Calculated properties

compound; symmetry; case; method; result
ordered ZnS0.5Se0.5; P3m1, #156; -; PBE+D3; V/N 21.2 A^3/atom
BaMnSb2; I4/mmm, #139; -1.5% strain applied along the [001] axis; PBEsol; average lateral strain 0.426 %
K2TlRuF6; Fm-3m, #225; -; MACE-MPA-0 (machine-learned potential); V/N 19.5 A^3/atom
AlCo6InN2; P4/mmm, #123; -; PET-OMat-S (machine-learned potential); elastic tensor component C44 72.14 GPa